{"compound": "trigonal Fe2CoNi3", "space_group": "P-3m1, trigonal", "system": "(11-20) surface, 6.2 Å slab", "method": "DFT (PBEsol)", "surface energy [J/m²]": 2.70}
{"compound": "tetragonal TaPd", "space_group": "P4/nmm, tetragonal", "system": "(110) surface, 4.6 Å slab", "method": "DFT (PBEsol)", "surface energy [J/m²]": 2.27}
{"compound": "tetragonal Ti5Ni3", "space_group": "P4/mmm, tetragonal", "system": "(110) surface, 6.3 Å slab", "method": "SevenNet-0 (machine-learned potential)", "surface energy [J/m²]": 1.65}
{"compound": "CsK2Cl3", "space_group": "Immm", "system": "(010) surface, 9.8 Å film", "method": "r2SCAN meta-GGA", "surface energy [J/m²]": 0.11}